Calculated properties

| Formula | Case | Method | Q<sub>Bader</sub> of Ru (ground state) [e] | Final-state partial charge on Ru from Bader analysis, including the charge of the core hole [e] | Spread of the Ru 3d5/2 initial-state shifts across like atoms (highest minus lowest) [eV] |
|---|---|---|---|---|---|
| bare Ru(0001) | surface Ru atom (bonded to 9 Ru, and to F of the adsorbate; level with the adsorbate-free surface's top heavy atom; one of 2 alike) beside intact adsorbed hexafluorobutadiene, coverage 0.99 per nm² | r2SCAN on r2SCAN+rVV10 geometries | 0.09 | -0.19 | 0.09 |